| compound | space group | system | functional | remark | result |
|---|---|---|---|---|---|
| CaIn2P2 | R-3m | - | HSE06 | doubtful: it includes the strain energy of another functional's geometry | ΔEf -0.69 eV per atom |
| half-Heusler ScPdBi | F-43m | - | B3LYP | - | calculated minimum direct band gap 0.993 eV |
| NaLaBi2O6 | R3 | - | SevenNet-0 (machine-learned potential) | - | Hill shear modulus 33.04 GPa; VRH Young's modulus 86.31 GPa; elastic constant C11 140.1 GPa; elastic constant C12 70.51 GPa; elastic constant C13 51.84 GPa; elastic constant C33 78.92 GPa |
| Ba3SiO | Imma | - | r²SCAN | - | cell volume per atom 30.8 A^3/atom |
| CaIn2Bi | C2/m | - | SOGGA | - | cell volume per atom 26.6 A^3/atom |
| Nb2CSb | P63/mmc | on the lattice of Hf2CSb | PBEsol | - | lowest zone-center optical phonon frequency (negative if imaginary) 47.58 cm^-1 |
| YFe2P2 | I4/mmm | fixed YRu2P2 cell | HSE12s | - | calculated bandgap 0.00 eV |
| AgCuZn2 | P63/mmc | - | PET-MAD-S 1.6 (machine-learned potential) | - | ΔEf 0.05 eV per atom |
| Cd6SeTe5 | R3 | - | vdW-DF3-opt2 | - | directional harmonic mean hole mass ⟨1/mh*⟩⁻¹ 0.149 m_0 |
| La2LuO3 | P-3m1 | - | r²SCAN | - | calculated density 8.898 g/cm3; ⟨dNN⟩ 2.410 Å; unit cell dimension a 3.445 Å; c-axis length 9.090 Å; average Lu-site bond length (6 nearest neighbors) 2.283 Å |
| Ag3CuAl2 | P3m1 | - | LDA (VWN) | - | density of states N(E) averaged over approximately EF ± 0.2 eV 0.282 states/eV per atom |
| rhombohedral Bi2Se3 | R-3m | +2.4% uniaxial strain along [11-20] | rVV10 | - | energy relative to the unstrained structure 2.973 meV/atom; uniaxial normal stress (compression negative) 1.315 GPa |